We ran PBEsol+DMFT on Al substituting for Co in Fe7Co [Pmmm] (1 in 4) and found that its largest lasting moment of a d shell in the paramagnet is 1.790 μB and its largest instantaneous moment of a d shell is 2.347 μB.
When ZrWMo2S8 [P-6m2] is calculated with PBEsol+DMFT, the largest lasting moment of a d shell in the paramagnet is 0.000 μB and the largest instantaneous moment of a d shell is 1.738 μB.
When a neutral O vacancy in LaMn7O12 [Im-3] (40-atom cell) is calculated with PBEsol+DMFT, the largest lasting moment of a d shell in the paramagnet is 4.760 μB and the largest instantaneous moment of a d shell is 4.786 μB.
We ran PBEsol+DMFT on trigonal Co3IrRu3 [#156] and found that its largest lasting moment of a d shell in the paramagnet is 0.918 μB and its largest instantaneous moment of a d shell is 1.673 μB.
When Nb on the Ti site (Nb_{Ti}) in cubic Co4IrTi [#216] (25% Nb-doped) is calculated with PBEsol+DMFT, the largest lasting moment of a d shell in the paramagnet is 0.607 μB and the largest instantaneous moment of a d shell is 1.738 μB.
We ran PBEsol+DMFT on Ag on the Au site (Ag_{Au}) (next to 5 Au, 4 Sc and 1 V) in tetragonal Au4VSc [#123] (1 in every 16 substituted) and found that its largest lasting moment of a d shell in the paramagnet is 2.511 μB and its largest instantaneous moment of a d shell is 2.933 μB.
When a neutral Nb monovacancy (V_{Nb}) in cubic Co6NbTi [#225] (periodic cell with 32 atoms) is calculated with PBEsol+DMFT, the largest lasting moment of a d shell in the paramagnet is 0.481 μB and the largest instantaneous moment of a d shell is 1.734 μB.
When rhombohedral Cr3Ti3HfN7 [#160] is calculated with PBEsol+DMFT, the largest lasting moment of a d shell in the paramagnet is 2.227 μB and the largest instantaneous moment of a d shell is 2.656 μB.
When an atomically thin sheet of monoclinic Mn2MgCl6 [#12] (1 monolayer) is calculated with PBEsol+DMFT (remark: not the ground state), the largest lasting moment of a d shell in the paramagnet is 4.869 μB and the largest instantaneous moment of a d shell is 4.882 μB.
We ran PBEsol+DMFT on Pt on the Cu site (Pt_{Cu}) in tetragonal CuNiWTi [#99] (1 in every 8 substituted) and found that its largest lasting moment of a d shell in the paramagnet is 0.298 μB and its largest instantaneous moment of a d shell is 1.667 μB.
We ran PBEsol+DMFT on tetragonal IrCr5 [#123] and found that its largest lasting moment of a d shell in the paramagnet is 0.412 μB and its largest instantaneous moment of a d shell is 2.025 μB.
We ran PBEsol+DMFT on a (1 0 0)-oriented surface of tetragonal IrMnCaGe2 [#119] (thickness t = 4.0 Å) and found that its largest lasting moment of a d shell in the paramagnet is 3.727 μB and its largest instantaneous moment of a d shell is 3.830 μB.